Calculated properties

With HISS, we obtain for a near-interface N dangling bond back-bonded to three Ga for Si3N4 on polar GaN faces (N-face GaN(000-1)/Si3N4, interface no. 2, 1.0 Å on the GaN side) (remark: one site in one model; shallow levels aren't counted) an energetically favoured charge state with EF at the top of the GaN valence band of 0.00 e and a stable defect charge state at EF = EC of GaN of -1 e.
Calculations on a near-interface H interstitial at coherently strained Al0.25Ga0.75N on GaN(0001) (2.5 Å into the Al0.25Ga0.75N from interface 1, the Ga face, (0001), of GaN against Al0.25Ga0.75N, bonded to 1 Ga + 1 N at charge +1, bonded to 1 Al + 2 Ga at charge -1) with HISS (remark: one site in one model; shallow levels aren't counted; its depth differs with its charge) yield an energetically favoured charge state with EF at the top of the GaN valence band of 1 e and a stable defect charge state at EF = EC of GaN of -1 e.
Calculations on an N vacancy in the near-interface region of SiO2 on polar-face GaN (d = 3.9 Å from interface 1 into GaN, (0001) Ga-face of GaN abutting SiO2, NN: 4 Ga) with TASK (remark: one site in one model; shallow levels aren't counted) yield an energetically favoured charge state with EF at the top of the GaN valence band of 3 e and a stable defect charge state at EF = EC of GaN of -1 e.
Calculations on an interface-adjacent H interstitial in the Al2O3/GaN(0001) heterostructure (1.3 Å into GaN, measured from its Ga-face (0001) junction with Al2O3 (interface 1), N coordination 1 at defect charge +1, Ga coordination 1 at defect charge -1) with r²SCAN (remark: one site in one model; shallow levels aren't counted; its depth differs with its charge) yield an energetically favoured charge state with EF at the top of the GaN valence band of 1 e and a stable defect charge state at EF = EC of GaN of -1 e.
With HSE, we obtain for an N dangling bond (backed by three Ga) with O in place of the N near the interface of Al2SiO5 on GaN(0001) (N-face GaN(000-1)/Al2SiO5, interface no. 2, 1.2 Å on the GaN side) (remark: one site in one model; shallow levels aren't counted) an energetically favoured charge state with EF at the top of the GaN valence band of 2 e and a stable defect charge state at EF = EC of GaN of 0.00 e.